Computed values

When a Fe1 Ni5(101) slab [C2/m] is calculated with DFT (r2SCAN), the surface energy per unit area is 2.21 J m-2.

When the (211) surface of Ca4Al6O12Te [I-43m] is calculated with DFT (r2SCAN), the surface energy per unit area is 1.36 J m-2.

We ran r²SCAN+rVV10 on a selenium monoiodide(320) slab [Aea2] and found that its surface energy per unit area is 0.22 J m-2.

We ran DFT (r2SCAN) on an Al2 As2 Ca1 O7(0001) slab [R32] (remark: may be polar) and found that its surface energy per unit area is 2.07 J m-2.

We ran DFT (r2SCAN) on the (210) surface of Pt11In5 [P2/m] and found that its surface energy per unit area is 1.35 J m-2.

We ran DFT (r2SCAN) on a N1 Sc3 Zn1(101) slab [Imma] and found that its surface energy per unit area is 1.54 J m-2.

When a CsCl-type YAl(111) slab is calculated with DFT (r2SCAN), the surface energy per unit area is 1.28 J m-2.

We ran r²SCAN+rVV10 on an Ag2 S2 Se2 Sn1 Zn1(031) slab [C2] and found that its surface energy per unit area is 0.58 J m-2.

We ran DFT (r2SCAN) on a cubic potassium hexahydridosilicate(551) slab and found that its surface energy per unit area is 0.24 J m-2.

We ran r²SCAN+rVV10 on the (0001) surface of 1T-PtS2 [P-3m1] and found that its surface energy per unit area is 0.20 J m-2.

When a Co2 Cu1 Fe8(111̄) slab [C2/m] is calculated with DFT (r2SCAN), the surface energy per unit area is 2.66 J m-2.

When a Pb1 Pd1 Zr1(0001) slab [P6₃/mmc] is calculated with DFT (r2SCAN), the surface energy per unit area is 0.99 J m-2.

When an Al3 Ni5(010) slab [Cmmm] (spin polarization neglected) is calculated with DFT (r2SCAN), the surface energy per unit area is 2.25 J m-2.

When a Cd2 Ge2 N1 Sb3(101̄) slab [C2] is calculated with DFT (PBEsol), the surface energy per unit area is 0.38 J m-2.

When the (11-20) surface of Ag3AsS3 [R3c] is calculated with DFT (r2SCAN) (remark: perhaps lowered by a distortion), the surface energy per unit area is 0.33 J m-2.

When an O4 Re1 Sr1(112) slab [I4₁/a] is calculated with DFT (r2SCAN), the surface energy per unit area is 0.59 J m-2.

We ran DFT (r2SCAN) on the (010) surface of Fe2Ir [Cmcm] and found that its surface energy per unit area is 2.18 J m-2.

We ran r²SCAN+rVV10 on a Cd3 S1 Te2(011̄4) slab [P3m1] and found that its surface energy per unit area is 0.37 J m-2.

When a Cd4 Hg1 S5(121) slab [I4̄] is calculated with r²SCAN+rVV10 (remark: may be polar), the surface energy per unit area is 0.67 J m-2.

When a C14 TbMg₂(112̄1) slab is calculated with DFT (r2SCAN), the surface energy per unit area is 1.02 J m-2.

When a Mn1 Ni2(111) slab [Cmmm] is calculated with DFT (r2SCAN), the surface energy per unit area is 2.30 J m-2.

We ran DFT (r2SCAN) on a Ge1 Mg2 N4 Sn1(110) slab [I4̄2m] (remark: may be polar) and found that its surface energy per unit area is 2.17 J m-2.

We ran r²SCAN+rVV10 on a beta-Sr₂GeN₂(100) slab and found that its surface energy per unit area is 0.63 J m-2.

When a Nb1 O6 Ru1 Sr2(121) slab [I4/m] is calculated with DFT (r2SCAN), the surface energy per unit area is 1.41 J m-2.

When a disodium peroxide(101̄1) slab [P6̄2m] is calculated with DFT (r2SCAN), the surface energy per unit area is 0.72 J m-2.

When a chalcopyrite cadmium tin diarsenide(103) slab is calculated with r²SCAN+rVV10, the surface energy per unit area is 0.72 J m-2.

We ran DFT (r2SCAN) on a Ce1 Hf7 O16(101) slab [P1] (remark: may be polar) and found that its surface energy per unit area is 1.40 J m-2.

We ran DFT (r2SCAN) on a Ca1 P3 Rh5(011) slab [Cmcm] (remark: perhaps lowered by a distortion) and found that its surface energy per unit area is 1.36 J m-2.

When a Mn1 Pd2(012) slab [Pnma] is calculated with DFT (r2SCAN), the surface energy per unit area is 1.70 J m-2.

We ran DFT (r2SCAN) on a wurtzite-derived Mg₂SbN₃(010) slab [Cmc2₁] and found that its surface energy per unit area is 1.53 J m-2.

When a Bi2 Cs2 Pd1(110) slab [Cmcm] is calculated with DFT (r2SCAN), the surface energy per unit area is 0.16 J m-2.

When an Ag2 B1 Ga1 S4(121) slab [I4̄] is calculated with DFT (r2SCAN), the surface energy per unit area is 0.53 J m-2.